gas-phase ligand-exchange TS for TiF4 + AlH3 → TiHF3 + AlH2F, step 2 of the 2-step singlet mechanism by ωB97X-D3(BJ) → Ti–F distance (bond broken in the reaction) 2.93 Å, Mayer bond order (MBO) of the Ti–F bond cleaved during the reaction 0.06, Al–H distance (bond broken in the reaction) 1.69 Å, Mayer bond order (MBO) of the Al–H bond cleaved during the reaction 0.52, r(Ti–H) for the bond made in the reaction 1.88 Å, Mayer bond order of the new Ti–H bond made by the reaction 0.43
gaseous TiF2(NH2)⁺, singlet, cation of: amidodifluorotitanium by ωB97X-D3(BJ) → Ti(center)–F(ligand) distance 1.713 Å, Ti–N interatomic distance 1.798 Å, ∠F–Ti–F 125 degrees, F–Ti–N interatomic angle 114 degrees
gaseous TiFCl3⁺, doublet, cation of: trichlorofluorotitanium by ωB97X-D3(BJ) → Ti–F interatomic distance 1.700 Å, shortest Ti–Cl bond length (central atom to ligand) 2.100 Å, maximum centre-to-ligand Ti–Cl distance 2.239 Å, minimum Cl-Ti-Cl angle 73 degrees, θ_max(Cl–Ti–Cl) 115 degrees, smallest Cl–Ti–F bond angle 115 degrees
reactant complex (RC) for the ligand-exchange reaction TiF4 + Al(C2H5)3 → Ti(C2H5)F3 + Al(C2H5)2F in the gas phase, in the singlet electronic state by ωB97X-D3(BJ) → Ti–F distance (bond broken in the reaction) 1.80 Å, Mayer bond order (MBO) of the Ti–F bond cleaved during the reaction 0.74, Al–C distance (bond broken in the reaction) 1.98 Å, Mayer bond order (MBO) of the Al–C bond cleaved during the reaction 1.00, r(Ti–C) for the bond made in the reaction 3.51 Å, Mayer bond order of the new Ti–C bond made by the reaction 0.02
gaseous TiF2(NMe2)2, name: bis(dimethylamido)difluorotitanium by ωB97X-D3(BJ) → Ti(center)–F(ligand) distance 1.793 Å, shortest Ti–N bond length (central atom to ligand) 1.851 Å, maximum centre-to-ligand Ti–N distance 1.860 Å, ∠F–Ti–F 113 degrees, smallest F–Ti–N bond angle 109 degrees, largest angle subtended at Ti by F and N 111 degrees
gaseous TiF2(NMe2)⁺, singlet, cation of: (dimethylamido)difluorotitanium by ωB97X-D3(BJ) → Ti(center)–F(ligand) distance 1.733 Å, Ti–N interatomic distance 1.786 Å, ∠F–Ti–F 129 degrees, F–Ti–N interatomic angle 116 degrees
gaseous TiF3Cl, name: chlorotrifluorotitanium by ωB97X-D3(BJ) → Ti(center)–F(ligand) distance 1.739 Å, Ti–Cl interatomic distance 2.175 Å, Cl–Ti–F interatomic angle 110 degrees, ∠F–Ti–F 109 degrees
proton-transfer transition state of the gas-phase ligand exchange TiF4 + CH3CH(CH3)OH → Ti(CH3CH(CH3)O)F3 + HF, on the singlet potential energy surface by ωB97X-D3(BJ) → d(Ti–F) of the breaking bond 2.12 Å, Mayer bond order of the breaking Ti–F bond 0.43, d(H–O) of the breaking bond 1.24 Å, Mayer bond order of the breaking H–O bond 0.40, forming Ti–O bond length 1.92 Å, Mayer bond order of the developing titanium–oxygen bond 0.71
gas-phase ligand exchange between TiF4 and SiH(CH3)3 to form TiHF3 and SiF(CH3)3 by ωB97X-D3(BJ) → d(Ti-F) for the reacting bond of reactant 1 1.74 Å, Mayer bond order of the reacting Ti-F bond in the first reactant 0.98, Hirshfeld stockholder charge of the first reactant's titanium atom 0.84 e, R_Si–H (reacting bond in reactant 2) 1.49 Å, Mayer bond order (MBO) of the reactive Si–H bond in the second reactant 0.94, Hirshfeld charge of the silicon atom in the second reactant 0.36 e
gaseous TiF2Cl2⁻, doublet, anion of: dichlorodifluorotitanium by ωB97X-D3(BJ) → Ti(center)–F(ligand) distance 1.822 Å, Ti(center)–Cl(ligand) distance 2.329 Å, ∠Cl–Ti–Cl 110 degrees, Cl–Ti–F interatomic angle 106 degrees, ∠F–Ti–F 122 degrees
gaseous TiF4, name: titanium tetrafluoride by ωB97X-D3(BJ) → Ti(center)–F(ligand) distance 1.744 Å, minimum F-Ti-F angle 109 degrees, θ_max(F–Ti–F) 110 degrees
gaseous TiF2Cl, name: chlorodifluorotitanium by ωB97X-D3(BJ) → Ti(center)–F(ligand) distance 1.770 Å, Ti–Cl interatomic distance 2.211 Å, smallest Cl–Ti–F bond angle 119 degrees, largest angle subtended at Ti by Cl and F 120 degrees, ∠F–Ti–F 121 degrees
the product complex of the gas-phase ligand exchange TiF4 + Al(CH3)3 → Ti(CH3)F3 + Al(CH3)2F, singlet by ωB97X-D3(BJ) → Ti–F distance (bond broken in the reaction) 2.03 Å, Mayer bond order (MBO) of the Ti–F bond cleaved during the reaction 0.39, Al–C distance (bond broken in the reaction) 3.97 Å, Mayer bond order (MBO) of the Al–C bond cleaved during the reaction 0.00, r(Ti–C) for the bond made in the reaction 2.02 Å, Mayer bond order of the new Ti–C bond made by the reaction 1.21
the transition state of the gas-phase ligand exchange TiF4 + SiH3N(CH3)2 → Ti(N(CH3)2)F3 + SiH3F, singlet path by ωB97X-D3(BJ) → d(Ti–F) of the breaking bond 2.09 Å, Mayer bond order of the breaking Ti–F bond 0.34, d(Si–N) of the breaking bond 2.03 Å, Mayer bond order of the breaking Si–N bond 0.56, forming Ti–N bond length 2.00 Å, Mayer bond order of the developing titanium–nitrogen bond 0.74
gas-phase ligand exchange between TiF4 and AlI3 to form TiF3I and AlFI2 by ωB97X-D3(BJ) → d(Ti-F) for the reacting bond of reactant 1 1.74 Å, Mayer bond order of the reacting Ti-F bond in the first reactant 0.98, Hirshfeld stockholder charge of the first reactant's titanium atom 0.84 e, R_Al–I (reacting bond in reactant 2) 2.43 Å, Mayer bond order (MBO) of the reactive Al–I bond in the second reactant 1.29, Hirshfeld charge of the aluminum atom in the second reactant 0.35 e
the gas-phase ligand exchange TiF4 + AlH(CH3)2 → TiHF3 + Al(CH3)2F by ωB97X-D3(BJ) → d(Ti-F) for the reacting bond of reactant 1 1.74 Å, Mayer bond order of the reacting Ti-F bond in the first reactant 0.98, Hirshfeld stockholder charge of the first reactant's titanium atom 0.84 e, R_Al–H (reacting bond in reactant 2) 1.59 Å, Mayer bond order (MBO) of the reactive Al–H bond in the second reactant 0.94, Hirshfeld charge of the aluminum atom in the second reactant 0.55 e